Simulation summary

Calculations on PbTi3O7 (space group P21/m) (at 300 K) with r2SCAN yield a κL along a of 2.4 W/m·K, a κL along b of 4.1 W/m·K and a lattice thermal conductivity along [001] of 1.8 W/m·K.
Calculations on MnGaIrO6 (space group C2/c) (at 600 K) with r2SCAN+U yield a lattice thermal conductivity of 4.7 W/m·K, a lattice thermal conductivity κl in the absence of isotopic disorder of 4.7 W/m·K, a phonon thermal conductivity for a grain size of 100 nm of 3.5 W/m·K, a thermal diffusivity due to phonons of 1.3 mm²/s, a constant-volume heat capacity of 3.70 MJ/(m³ K) and a Cv-weighted anharmonic phonon linewidth as % of frequency of 3.3.